According to DFT (r2SCAN), an N vacancy plus F close to the interface between Al₂O₃ and the (0001) face of Al₀.₂₅Ga₀.₇₅N (distance from interface 1 1.5 Å, within Al₀.₂₅Ga₀.₇₅N, (0001) Ga-face in contact with Al₂O₃) (remark: one site in one model; a metastable level in HSE06; the same calculation in HSE06 missed its lab check) has a transition level above valence band of Al0.25Ga0.75N (+2/+1) of 2.20 eV and a transition level above valence band of Al0.25Ga0.75N (+1/0) of 1.61 eV.

According to TASK, interstitial H near the interface of SiO₂ with Al₀.₂₅Ga₀.₇₅N of either polarity (amorphous SiO₂ on Al₀.₂₅Ga₀.₇₅N(0001) (metal polarity), interface 1, 1.5 Å into the SiO₂, with 1 N bond(s) at charge +1 and 1 Al bond(s) at charge -1) (remark: one site in one model; its depth differs with its charge; the same calculation in HSE06 missed its lab check) has a transition level above valence band of Al0.25Ga0.75N (+1/-1) of 1.87 eV.